Calculated properties

gas-phase reaction Al(CH3CH(CH3)O)(CH3)2 + Si(NH2)(OSiH3)3 → Al(CH3CH(CH3)O)(CH3)(NH2) + Si(CH3)(OSiH3)3, second reactant: a molecular model of an amino group on oxide; surface modeled: silicon oxynitride / ωB97X-D3(BJ) / singlet TS entropy relative to isolated reactants (T = 298 K, p = 1 bar): -279.4 J/(mol K) / ΔZPE‡ (singlet, relative to separated reactants): 14.7 kJ/mol
gas-phase formation of SiH(OH)3 and HCl from SiHCl(OH)2 and H2O by protonolysis / ωB97X-D3(BJ) / singlet TS entropy relative to isolated reactants (T = 298 K, p = 1 bar): -167.5 J/(mol K) / ΔZPE‡ (singlet, relative to separated reactants): 14.5 kJ/mol
gas-phase ligand exchange TiCpCl3 + AlCl3 → TiCl4 + AlCpCl2 / ωB97X-D3(BJ) / singlet TS entropy relative to isolated reactants (T = 298 K, p = 1 bar): -194.6 J/(mol K) / ΔZPE‡ (singlet, relative to separated reactants): -1.8 kJ/mol
gas-phase formation of ZrBrCl3 and HCl from ZrCl4 and HBr by protonolysis / ωB97X-D3(BJ) / singlet TS entropy relative to isolated reactants (T = 298 K, p = 1 bar): -132.7 J/(mol K) / ΔZPE‡ (singlet, relative to separated reactants): -2.5 kJ/mol
gas-phase oxidative addition Ru(cod)(CO)2 + SiH2Cl2 → RuH(SiHCl2)(cod)(CO)2, cod: 1,5-cyclooctadiene / ωB97X-D3(BJ) / singlet TS entropy relative to isolated reactants (T = 298 K, p = 1 bar): -172.3 J/(mol K) / ΔZPE‡ (singlet, relative to separated reactants): 0.7 kJ/mol
WO2Cl2 + SiF4 → WO2ClF + SiClF3 (gas-phase ligand exchange) / ωB97X-D3(BJ) / singlet TS entropy relative to isolated reactants (T = 298 K, p = 1 bar): -165.1 J/(mol K) / ΔZPE‡ (singlet, relative to separated reactants): 2.0 kJ/mol
gas-phase formation of SiBr3NHC(CH3)3 and HBr from SiBr4 and (CH3)3CNH2 by protonolysis / ωB97X-D3(BJ) / singlet TS entropy relative to isolated reactants (T = 298 K, p = 1 bar): -180.3 J/(mol K) / ΔZPE‡ (singlet, relative to separated reactants): 6.0 kJ/mol
gas-phase ligand exchange via proton transfer TaBr5 + HN(CH3)2 → Ta(N(CH3)2)Br4 + HBr / ωB97X-D3(BJ) / singlet TS entropy relative to isolated reactants (T = 298 K, p = 1 bar): -179.7 J/(mol K) / ΔZPE‡ (singlet, relative to separated reactants): 2.2 kJ/mol
reaction of MoO2I2 with SiHCl3 to form MoO2(SiCl3)I and HI in the gas phase / ωB97X-D3(BJ) / singlet TS entropy relative to isolated reactants (T = 298 K, p = 1 bar): -157.8 J/(mol K) / ΔZPE‡ (singlet, relative to separated reactants): -8.2 kJ/mol
gas-phase abstraction Rh(C2H4)2(acac) + Cl → Rh(CH3C(O)CHC(CH2)O)(C2H4)2 + HCl, acac: acetylacetonate / ωB97X-D3(BJ) / activation entropy at 298 K and 1 bar relative to the separated reactants on the doublet surface: -109.1 J/(mol K) / zero-point energy correction to the activation enthalpy from separated reactants (doublet pathway): -18.3 kJ/mol